DFT results

According to r2SCAN meta-GGA, substitutional Li on the Pt site in PtCu3 in Pm-3m (1 in 8) has a ΔE_sub of 0.41 eV.

According to HSE06 hybrid DFT, a (010)-oriented surface of VPd5 in Cmmm (5.7 Å film) (remark: doubtful: it includes the strain energy of another functional's geometry) has an E_surf of 1.26 J m-2.